First-principles data

Ge(111), with one H on each top Ge atom, band of the rock of CH3 bonded to N (mixed with the antisymmetric deformation of CH3 bonded to N; the highest in wavenumber of 3 such; 3 modes per cell) at the reacting site after the step Ge-H* + Hf(NMe2)4 → Ge-Hf(NMe2)3* + HNMe2, 1.2 nm² cell by PBEsol (remark: the product may have lower forms) -> intensity-weighted mean harmonic frequency 1246 cm⁻¹
bare monoclinic HfO2(-111), surface O atom (bonded to 2 Hf, and to Ta of the adsorbate; 0.1 Å above the adsorbate-free surface's top heavy atom) beside reacted TaF5 (split into F4Ta (on Hf and O) and F (on Hf)), coverage 0.76 per nm² by r2SCAN on r2SCAN+rVV10 geometries (remark: other products may be lower) -> ground-state q_Bader(O) -1.21 e, Bader charge of O with the core hole (hole charge included) -0.74 e
gas-phase oxidative addition TaHCp2 + GeH4 → TaH2(GeH3)Cp2 by PW6B95-D3(BJ)//ωB97X-D3(BJ) (remark: the same calculation in ωB97M-V missed its lab check on activation energies; DFT didn't confirm the whole path; strong spin-orbit coupling is left out) -> relative enthalpy of the triplet transition state for step 1 of 2 at 298 K (separated reactants = 0) 84.2 kJ/mol
free-standing SnO2(110) thin film (rutile, P42/mnm, 4 cation layers), 2×1 cell, with 2 HF taken up on each face per 43 Å² cell by r2SCAN+rVV10 (remark: not checked against measurements; rough) -> singlet-to-triplet excitation energy 3.6 eV
reaction Pt(CH3)3(Cp)* → Pt(CH2)(CH3)2(Cp)* + H* on Pt(111) by harmonic transition-state theory on optB88-vdW//rev-vdW-DF2 (remark: the same calculation in rev-vdW-DF2 missed its lab check on barriers; an adsorbate's ring lies on the surface, and has nearly left its metal) -> log10 of the reverse rate coefficient in s⁻¹ per surface site at 300 °C, for unit coverages of the reacting species -5.8
AlAs (space group F-43m), recoiling Al atom, bonded to 4 As, 144-atom cell at 0 K, kicked along [-1 1 0.2], 43° from pointing at a bonded neighbour, on a line that passes 0.6 Å from the Al atom 4.0 Å ahead, one trajectory after a recoil of 10.9 eV by r2SCAN molecular dynamics -> instantaneous KE of the primary recoil (t = 36.42 fs) 4.27 eV, instantaneous KE of the primary recoil (t = 55.71 fs) 1.68 eV, instantaneous KE of the primary recoil (t = 81.09 fs) 0.76 eV, instantaneous KE of the primary recoil (t = 120.01 fs) 0.78 eV, instantaneous KE of the primary recoil (t = 183.22 fs) 0.36 eV, instantaneous KE of the primary recoil (t = 270.87 fs) 0.07 eV
wurtzite GaN (space group P63mc), Ge on Ga's site next to a vacancy of Ga, net spin 3 μB at charge +1 and 2 μB at charge 0 by r2SCAN (remark: the spin is unsure; from an extrapolated curve; such barriers missed their lab check, and real ones can be far lower) -> E_b,p (classical, CC diagram, q = 0 before capture) 0.01 eV
reaction Pt(CH3)3(Cp)* → Pt(CH2)(CH3)2(Cp)* + H* on Si-terminated PtSi(011) (axes b < a < c) precovered with 2.5 H per nm², 1.58 nm² cell by rev-vdW-DF2 -> C–H distance in the transition state, breaking bond 1.21 Å, magnitude of the TS imaginary frequency with the slab atoms held fixed 202 cm⁻¹, q_Bader(ads) at the TS -0.09 e, ZPE correction to E_a,fwd -0.08 eV
a-In-Ga-O (cation ratio In:Ga = 1:1), O atom (bonded to 1 In and 3 Ga; 3.52 Å from the defect) at interstitial H (charge -1; as a hydroxyl; nearest metals Ga at 2.4 Å, In at 2.7 Å, In at 2.8 Å, Ga at 3.0 Å and Ga at 3.1 Å) by HSE06 on r2SCAN geometries (remark: such values missed their lab check; a learned potential made the glass; it may ionize in a larger cell; metals trap two of the electrons, and in HSE06 such forms are almost never as stable as charge +1; the sign means little, as η is near 1) -> ¹⁷O QCC (C_Q) -3.72 MHz
substitutional Li on the W site in amorphous W2C, mean over sites by r2SCAN (remark: not checked against measurements; a learned potential made the glass; only 1 site gave a value; sites were chosen for an easy hop of the host's atom) -> hopping barrier to a neighbouring vacant W site 0.20 eV, vacancy-mechanism activation energy referenced to W self-diffusion, ΔE_m − E_b with E_b positive for attraction 0.28 eV
tetragonal strontium titanate (space group I4/mcm, tetragonal), point defect Cd_Ti, charge -1, spin 1/2, about C1 symmetry, nucleus: O with 1 Ti at 1.91 Å, 1 Cd at 2.22 Å and 2 Sr at 2.45 to 2.51 Å, 2.24 Å from the atom with the most spin by HSE06 (remark: this charge is never the stable one; some of the distortion may be the host's own) -> oxygen-17 hyperfine interaction tensor eigenvalue closest to zero 24.0 MHz, oxygen-17 hyperfine interaction tensor eigenvalue with the middle absolute value 24.9 MHz, ¹⁷O HFC principal value A_ii (greatest in magnitude) -181 MHz, core-polarization contribution to the ¹⁷O isotropic hyperfine coupling constant 59.3 MHz
pseudomorphic Ge on Si(001), Ge atom (bonded to 2 Si at 2.41 to 2.57 Å and 2 Ge at 2.44 Å; 4.2 Å from the defect's centre; 0.6 Å into the Ge from the interface) at interstitial H (charge -1; 1.9 Å into the Si from the interface) in a stack by PBEsol ΔSCF on HSE06 geometries (remark: atoms' shifts narrowly missed their lab check; one small model of the interface) -> Ge 2p BE shift vs. the same atom without the defect -0.55 eV, initial-state component of the Ge 2p CLS vs. the same atom in the defect-free cell -0.51 eV, final-state contribution to the Ge 2p core-level shift relative to the same atom without the defect -0.04 eV
Ba,Nb co-doped antipolar orthorhombic Pbca ZrO2 with 6.25% Ba and 12.5% Nb on the cation sites, stress-free, one quasi-random Zr26Nb4Ba2O64 cell by LDA (remark: not checked against measurements) -> energy referenced to the polar Pca21 structure -16.2 meV per formula unit
monoclinic zirconia (space group P21/c, monoclinic), (Al_Zr–V_O) defect complex, charge +2, spin 1/2, on the O site with 3 Zr at a mean 2.09 Å, about C1 symmetry by HSE06 -> total aluminum spin population -0.01 electrons, total oxygen spin population 1.02 electrons, total zirconium spin population -0.01 electrons
β-Si3N4(0001) covered with NH2 (6.0 nm⁻²) and NH (6.0 nm⁻²), band of the symmetric C-H stretch of CH3 bonded to O (2 modes per cell) at the reacting site after the step N-H* + SiPh(OMe)3 → N-SiPh(OMe)2* + MeOH, 1.5 nm² cell by rev-vdW-DF2 (remark: not checked against measurements; the product may have lower forms) -> per-cell infrared absorption intensity for light polarized normal to the surface 32 km/mol
one F atom replacing one O atom in amorphous Ga-Zn oxide (Ga:Zn atomic ratio 1:1), at an O site originally bonded to Ga at 1.85 Å, Ga at 1.89 Å, Zn at 1.97 Å, Fermi level at the conduction band minimum, against ½F2 and ½O2 by DD-PBE0 (remark: a learned potential made the glass; not checked against measurements; one site in one model; includes a lasting rearrangement of the glass) -> defect formation energy E^f[X^q] for q = -1 -0.35 eV